crystal & system & theory & remark & result \\
\hline
vapor-phase oxidative addition (OA) step Ru(CH$_{2}$CHCH$_{2}$)$_{2}$ + HI → RuH(CH$_{2}$CHCH$_{2}$)$_{2}$I & - & ωB97X-D3(BJ) & a species has a lower, rearranged form & I···H separation in the product after cleavage of this bond 2.93 Å; Mayer bond order between the formerly bonded I and H atoms in the product 0.04; new Ru–I bond length in the product 2.63 Å; Ru-I Mayer BO (bond formed, product) 0.90; new Ru–H bond length in the product 1.52 Å; Ru-H Mayer BO (bond formed, product) 0.92 \\
pre-reactive complex for the oxidative addition reaction IrH(PF$_{3}$)$_{3}$ + HI → IrH$_{2}$I(PF$_{3}$)$_{3}$ in the gas phase & multiplicity: singlet & ωB97X-D3(BJ) & - & I–H distance (bond broken in the reaction) 1.61 Å; Mayer bond order (MBO) of the I–H bond cleaved during the reaction 0.95; r(Ir–I) for the bond made in the reaction 2.70 Å; Ir-I Mayer bond order (bond formed by the reaction) 0.43; r(Ir–H) for the bond made in the reaction 3.44 Å; Ir-H Mayer bond order (bond formed by the reaction) 0.00 \\